Computed values

Q: What does r2SCAN meta-GGA give for an O atom (bonded to 2 Ga and 2 Zn; to 2 Ga and 1 Zn without the defect; 3.15 Å from the defect) at interstitial H (charge +1; as a hydroxyl; nearest metals Zn at 2.5 Å, Ga at 2.5 Å, Zn at 2.5 Å, Ga at 2.7 Å and Zn at 3.0 Å) in low-density amorphous InGaZnO4 (5.53 g/cm³) (remark: such values missed their lab check; a learned potential made the glass; the sign means little, as η is near 1)?
A: The ¹⁷O quadrupolar coupling constant C_Q is 4.15 MHz and the EFG asymmetry parameter η is 0.94.

Q: What does r2SCAN meta-GGA give for an O atom (bonded to 1 In and 2 Ga; 2.76 Å from the defect) at an O vacancy holding one H (charge +1; as H on metal; the missing O was bonded to 1 In, 2 Ga and 1 Zn; nearest metals Zn at 1.9 Å, In at 2.0 Å, Ga at 2.4 Å, Ga at 2.9 Å and Ga at 3.2 Å) in In-Ga-Zn oxide (amorphous, 1:2:1 metal atomic ratio) (remark: such values missed their lab check; a learned potential made the glass; includes a lasting rearrangement of the glass)?
A: The ¹⁷O quadrupolar coupling constant C_Q is 5.41 MHz and the EFG asymmetry parameter η is 0.34.

Q: What does HSE06 on r2SCAN geometries give for an O atom (bonded to 3 Ga; 2.59 Å from the defect) at an O vacancy (charge +2; the missing O was bonded to 3 Ga; nearest metals Ga at 2.3 Å, Ga at 2.4 Å, Ga at 2.7 Å, Ga at 3.0 Å and Ga at 3.3 Å) in amorphous Ga2O3 (a-Ga2O3) (remark: such values missed their lab check; a learned potential made the glass)?
A: The ¹⁷O quadrupolar coupling constant C_Q is 5.29 MHz.

Task: estimate the r2SCAN meta-GGA result for an O atom (bonded to 2 In, 1 Ga and 1 Zn; 3.57 Å from the defect) at interstitial H (charge -1; as a hydroxyl; nearest metals In at 2.3 Å, Zn at 2.5 Å, In at 2.6 Å, Zn at 2.8 Å and In at 2.9 Å) in In-Ga-Zn oxide (amorphous, 4:2:3 metal atomic ratio) (remark: such values missed their lab check; a learned potential made the glass; metals trap two of the electrons, and in HSE06 such forms are almost never as stable as charge +1; includes a lasting rearrangement of the glass; the sign means little, as η is near 1).
Answer: ¹⁷O quadrupolar coupling constant C_Q -2.02 MHz and EFG asymmetry parameter η 0.94

Q: What does LAK on r2SCAN geometries give for an O atom (bonded to 1 In and 2 Ga; 2.92 Å from the defect) at an O vacancy holding one H (charge -1; as H on metal; the missing O was bonded to 1 In and 3 Ga; nearest metals In at 2.0 Å, Ga at 2.1 Å, Ga at 2.2 Å, Ga at 2.4 Å and Ga at 3.2 Å) in amorphous In-Ga oxide (In:Ga = 1:2) (remark: such values missed their lab check; a learned potential made the glass; metals trap two of the electrons, and in HSE06 such forms are almost never as stable as charge +1)?
A: The ¹⁷O quadrupolar coupling constant C_Q is 4.26 MHz.

Task: estimate the LAK on r2SCAN geometries result for an O atom (bonded to 2 In, 1 Ga and 1 Zn; 3.24 Å from the defect) at an O vacancy holding two H (charge 0; as two H on metals; the missing O was bonded to 2 In and 1 Ga; nearest metals Ga at 1.8 Å, In at 2.1 Å, Zn at 3.0 Å, In at 3.2 Å and Zn at 3.4 Å) in In-Ga-Zn oxide (amorphous, 5:1:6 metal atomic ratio) (remark: such values missed their lab check; a learned potential made the glass; includes a lasting rearrangement of the glass).
Answer: ¹⁷O quadrupolar coupling constant C_Q 3.39 MHz

Q: What does HSE06 on r2SCAN geometries give for an O atom (bonded to 2 In and 2 Zn; 3.73 Å from the defect) at an O vacancy (charge 0; the missing O was bonded to 3 In and 1 Zn; nearest metals In at 1.8 Å, In at 2.0 Å, Zn at 2.1 Å, In at 2.6 Å and Ga at 3.3 Å) in In-Ga-Zn oxide (amorphous, 2:1:1 metal atomic ratio) (remark: such values missed their lab check; a learned potential made the glass)?
A: The ¹⁷O quadrupolar coupling constant C_Q is -1.64 MHz.

Q: What does r2SCAN with semicore states give for an O atom (bonded to 2 In and 2 Ga at 1.86 to 2.20 Å) in amorphous indium-gallium oxide (3:1 In:Ga) (quenched sample no. 3, free of defects) (remark: such values missed their lab check; a learned potential made the glass)?
A: The ¹⁷O quadrupolar coupling constant C_Q is 1.93 MHz.

Q: What does r2SCAN meta-GGA give for an O atom (bonded to 2 In, 1 Ga and 1 Zn; to 1 In, 1 Ga and 1 Zn without the defect; 3.12 Å from the defect) at an O vacancy (charge +2; the missing O was bonded to 2 In and 2 Zn; nearest metals Zn at 1.8 Å, In at 2.3 Å, Zn at 2.9 Å, In at 2.9 Å and Zn at 3.2 Å) in amorphous In-Ga-Zn oxide (In:Ga:Zn = 2:1:2) (remark: such values missed their lab check; a learned potential made the glass)?
A: The ¹⁷O quadrupolar coupling constant C_Q is 2.41 MHz and the EFG asymmetry parameter η is 0.27.

Task: estimate the LAK on r2SCAN geometries result for an O atom (bonded to 3 In and 1 Ga; 3.29 Å from the defect) at an O vacancy holding two H (charge 0; as two H on metals; the missing O was bonded to 2 In, 1 Ga and 1 Zn; nearest metals In at 2.1 Å, In at 2.1 Å, Ga at 2.3 Å, Zn at 2.8 Å and Ga at 3.3 Å) in In-Ga-Zn oxide (amorphous, 3:1:2 metal atomic ratio) (remark: such values missed their lab check; a learned potential made the glass; includes a lasting rearrangement of the glass).
Answer: ¹⁷O quadrupolar coupling constant C_Q -3.55 MHz

Q: What does r2SCAN meta-GGA give for an O atom (bonded to 4 In at 2.09 to 2.26 Å) in amorphous indium-zinc oxide (1:1 In:Zn) (quenched sample no. 4, free of defects) (remark: such values missed their lab check; a learned potential made the glass)?
A: The ¹⁷O quadrupolar coupling constant C_Q is -3.15 MHz and the EFG asymmetry parameter η is 0.38.

Task: estimate the r2SCAN meta-GGA result for an O atom (bonded to 1 Ga and 2 Zn; 3.97 Å from the defect) at interstitial H (charge +1; as a hydroxyl; nearest metals Ga at 2.4 Å, Zn at 2.6 Å, Zn at 2.8 Å, Ga at 2.8 Å and In at 3.0 Å) in amorphous In-Ga-Zn oxide (In:Ga:Zn = 1:1:2) (remark: such values missed their lab check; a learned potential made the glass).
Answer: ¹⁷O quadrupolar coupling constant C_Q 4.14 MHz and EFG asymmetry parameter η 0.44

Task: estimate the HSE06 on r2SCAN geometries result for an O atom (bonded to 1 In and 3 Zn; to 1 In and 4 Zn without the defect; 3.80 Å from the defect) at an O vacancy holding one H (charge -1; as H on metal; the missing O was bonded to 1 In and 3 Zn; nearest metals In at 1.4 Å, Zn at 1.8 Å, Zn at 2.1 Å, Zn at 2.7 Å and Zn at 3.3 Å) in amorphous In-Zn oxide (In:Zn = 1:3) (remark: such values missed their lab check; a learned potential made the glass; it may ionize in a larger cell; metals trap two of the electrons, and in HSE06 such forms are almost never as stable as charge +1).
Answer: ¹⁷O quadrupolar coupling constant C_Q 2.44 MHz

Task: estimate the r2SCAN meta-GGA result for an O atom (of a hydroxyl; neighbours Ga at 1.92 Å (which has 4 O), Zn at 2.01 Å (4 O); H at 0.985 Å; 0.99 Å from the defect) at interstitial H (charge -1; as a hydroxyl; nearest metals Ga at 2.4 Å, Zn at 2.5 Å, Zn at 2.5 Å, Zn at 2.6 Å and Zn at 3.0 Å) in amorphous Ga-Zn oxide (Ga:Zn = 1:5) (remark: such values missed their lab check; a learned potential made the glass; it may ionize in a larger cell; metals trap two of the electrons, and in HSE06 such forms are almost never as stable as charge +1; includes a lasting rearrangement of the glass).
Answer: ¹⁷O quadrupolar coupling constant C_Q -5.09 MHz and EFG asymmetry parameter η 0.64

Task: estimate the r2SCAN meta-GGA result for an O atom (bonded to 2 Ga and 1 Zn; 3.00 Å from the defect) at interstitial H (charge -1; as H on metal; nearest metals Ga at 1.5 Å, Zn at 2.5 Å, In at 2.5 Å, Ga at 3.0 Å and Zn at 3.4 Å) in In-Ga-Zn oxide (amorphous, 1:3:2 metal atomic ratio) (remark: such values missed their lab check; a learned potential made the glass; usually not the lowest form at this charge).
Answer: ¹⁷O quadrupolar coupling constant C_Q 4.84 MHz and EFG asymmetry parameter η 0.75

Task: estimate the LAK on r2SCAN geometries result for an O atom (bonded to 3 Ga; 1.72 Å from the defect) at interstitial H (charge -1; as a hydroxyl; nearest metals Ga at 2.4 Å, Ga at 2.4 Å, Ga at 2.4 Å, Ga at 2.5 Å and Ga at 2.8 Å) in In-Ga-Zn oxide (amorphous, 1:4:1 metal atomic ratio) (remark: such values missed their lab check; a learned potential made the glass; it may ionize in a larger cell; metals trap two of the electrons, and in HSE06 such forms are almost never as stable as charge +1).
Answer: ¹⁷O quadrupolar coupling constant C_Q 4.03 MHz